HSE gives Al on Hf's site next to Mg on Hf's site in monoclinic HfO2 in P21/c (remark: the host may rearrange around Al_Hf–Mg_Hf(0); the host may rearrange around Al_Hf–Mg_Hf(-1)) a (0/1-) acceptor level above the valence band of 0.84 eV and a (0/1-) acceptor level below the conduction band of 4.84 eV.
r²SCAN with HSE06 band edges gives a F-on-O substitution (F_O) in AuAsO4 in C2/c, monoclinic (Wyckoff position 8f (0.02, 0.23, 0.07)) a (1+/0) donor level above the valence band of 1.92 eV, a (1+/0) donor level below the conduction band of 1.80 eV, a (0/1-) acceptor level above the valence band of 2.76 eV and a (0/1-) acceptor level below the conduction band of 0.96 eV.
r²SCAN with HSE06 band edges gives Mg on Sc's site in Sr2Sc2(B2O5)(BO3)2 in P-1 (remark: further charges may be stable) a (0/1-) acceptor level above the valence band of 1.72 eV and a (0/1-) acceptor level below the conduction band of 4.75 eV.
HSE gives a Cl-on-O substitution (Cl_O) in PtP2O6 in Pmna, orthorhombic (Wyckoff position 8i (0.11, 0.26, 0.83)) a (1+/0) donor level above the valence band of 2.38 eV, a (1+/0) donor level below the conduction band of 2.01 eV, a (0/1-) acceptor level above the valence band of 2.44 eV and a (0/1-) acceptor level below the conduction band of 1.95 eV.
DD-RSH-CAM predicts that the S vacancy (V_S) in Ag2BeSnS4 in I-4, tetragonal has a (2+/0) transition level above the valence band of 0.69 eV and a (2+/0) transition level below the conduction band of 1.83 eV.
PBE0 predicts that Ga on Zr's site next to Mg on Zr's site in monoclinic ZrO2 in P21/c (remark: the host may rearrange around Ga_Zr–Mg_Zr(-1)) has a (1-/3-) transition level above the valence band of 2.26 eV.
HSE gives a Br-on-Se substitution (Br_Se) in BiSe2 in C2/m, monoclinic (Wyckoff position 4i (0.35, 0, 0.39)) a (1+/0) donor level above the valence band of 1.03 eV and a (1+/0) donor level below the conduction band of 0.00 eV.
HSE predicts that a Si-on-Ga substitution (Si_Ga) in defect chalcopyrite ZnGa2Se4 (2c position, (x, y, z) = (0, 0.5, 0.25)) has a (1+/0) donor level above the valence band of 2.49 eV and a (1+/0) donor level below the conduction band of 0.03 eV.